crystal  symmetry  system  method  ionization potential (IP) [eV]
CrSiTe3  -  sheet  PBE  5.00
As2O3  Fdd2  sheet, 3 layers  r²SCAN+rVV10  6.21